First-principles data

Formula, Symmetry, System, Theory, Remark, Result
Al5As3InP3, No. 1, +3.6% uniaxial strain along [100], SevenNet-0+D3(BJ) (machine-learned potential), -, strain energy per atom 8.262 meV/atom; applied uniaxial stress (σ > 0 for tension) 3.356 GPa
VS2, -, sheet, DFT (PBEsol), "doubtful: a missing or small moment may come from starting with too little spin, or none", average DOS within approximately ±0.2 eV of the Fermi level 0.777 states/eV per atom
AsGa4N2P, No. 111, -, PET-OMAD-S (machine-learned potential), -, C44 73.95 GPa; Poisson's ratio (Voigt–Reuss–Hill average) 0.248; empirical Vickers hardness estimate 10.08 GPa; longitudinal sound velocity v_l (polycrystalline) 6.078 km s⁻¹; isotropic aggregate V_S 3.517 km s⁻¹; Debye temperature Θ_D from the average sound velocity 462.4 K
Cd3Hg2ZnTe6, P3m1, -, DFT (PBE), -, harmonic average of the effective mass of holes over crystal directions 0.092 m_0